DFT results

r²SCAN+D3(BJ) run on HfPt₂S₆ (space group C2/m) finished: average of the 6 shortest interatomic distances from the Pt site = 2.399 Å